Crystal & Case & Method & Hf Bader charge q (ground state) [e] & Defect-induced change in the Bader charge on hafnium [e] \\
\hline
monoclinic HfO$_2$ & $\mathrm{Rh_{i}}$, charge +1, atom: Hf with 7 O at 2.08 to 2.24 Å and 1 Rh at 2.51 Å, 2.5 Å from the defect & DFT-r2SCAN & 2.57 & -0.08 \\